Simulation summary

compound, symmetry, case, functional, remark, result
Fe4Ta2O9, P-3c1, +1.5% biaxial strain in the (0001) plane, GGA-PBE, -, "density of states within about 0.4 eV of the Fermi level 0.525 states/eV per atom; spin polarisation near the Fermi level -99.93 %; largest spin moment on one atom 3.602 μB; energy relative to the unstrained cell 3.591 meV/atom; mean in-plane stress, positive in tension 3.559 GPa"
LaSc, P4/mmm, +1% biaxial strain in the (001) plane, optB88-vdW, -, lowest optical phonon at the zone centre (negative if imaginary) 149.8 cm⁻¹
Ga3As2Sb, Imm2, -3% biaxial strain in the (100) plane, revPBE+D3(BJ), without LO-TO splitting, highest zone-center phonon 288 cm-1
CdCl2 (cadmium dichloride), R-3m, +1.5% biaxial strain in the (0001) plane, r2SCAN+D3(BJ), -, strain normal to the (0001) plane -1.530 %
ScTaO4 (scandium orthotantalate), Cmmm, "-3% biaxial strain in the (100) plane, other dimensions held", HSE, -, theoretical smallest direct gap 4.118 eV
TiMoSi4, F222, -, GGA-PBEsol, -, longest distance from Ti to its first shell of neighbours 3.174 Å
MnFeB8, C2/m, on the lattice of MoFeB8, GGA-PBE, -, density of states within about 0.2 eV of the Fermi level 0.174 states/eV per atom; spin polarisation near the Fermi level -9.84 %; largest spin moment on one atom 0.589 μB
CoAl, P213, -, PET-MAD-S 1.6 (machine-learned potential), without LO-TO splitting, highest zone-center phonon 422 cm-1
Sn3Zr2TiO9, Amm2, -, GGA-PBE, doubtful, electron effective mass 2.31 m_e
YAl3O6, R-3, -, GGA-PBEsol, -, formation energy -3.25 eV/atom
Fe2Pt2Pd3, I4/mmm, -, GGA-PBE, -, theoretical band gap 0.00 eV
Cd3B2Sn3C2, P-6m2, +1.6% biaxial strain in the (0001) plane, GGA-PBE, -, "energy relative to the unstrained cell 4.703 meV/atom; mean in-plane stress, positive in tension 2.542 GPa"
TiBrCl, P4/nmm, -, GGA-PBE, -, lattice constant a 4.582 Å; lattice constant c 6.459 Å; density 3.998 g/cm³; mean distance to the nearest neighbour 2.791 Å
KCuH3, I4/mcm, "+3% biaxial strain in the (001) plane, other dimensions held", GGA-PBE, -, mean distance to the nearest neighbour 1.860 Å; shortest distance from H to its first shell of neighbours 1.571 Å; longest distance from H to its first shell of neighbours 1.756 Å
half-Heusler MgNiBi, -, at 1 GPa, r²SCAN, without LO-TO splitting, highest zone-center phonon 233 cm-1
TiV2NbO8, C2/m, -, GGA-PBEsol, -, density of states within about 0.4 eV of the Fermi level 0.489 states/eV per atom; spin polarisation near the Fermi level 91.38 %; largest spin moment on one atom 1.323 μB